Computed values

SiC (R$\bar{3}$m, rhombohedral)
functional: GGA-PBE
formation energy: 0.0 eV atom⁻¹
measured: SiC (phase not stated): formation enthalpy = -67 kJ/mol, or -0.347 eV/atom (298 K)

NiUO$_{4}$ (Imma, orthorhombic)
functional: r²SCAN+U
formation energy: -2.7 eV atom⁻¹

K$_{2}$AgBi (Cmcm, orthorhombic)
functional: r²SCAN
formation energy: -0.4 eV atom⁻¹

KTiF$_{5}$ (Ima2, orthorhombic)
functional: r²SCAN
formation energy: -3.6 eV atom⁻¹

RbNaPb$_{2}$Se$_{3}$ (P$\bar{1}$, triclinic)
functional: r²SCAN+rVV10
formation energy: -0.9 eV atom⁻¹

K$_{2}$VCoAs$_{2}$ (P$\bar{4}$m2, tetragonal)
functional: r²SCAN
formation energy: -0.5 eV atom⁻¹

TiNbBe$_{2}$ (Fm$\bar{3}$m, cubic)
functional: GGA-PBE
formation energy: 0.0 eV atom⁻¹

Li$_{4}$Fe$_{3}$VO$_{8}$ (R$\bar{3}$m, rhombohedral)
functional: r²SCAN+U
formation energy: -2.1 eV atom⁻¹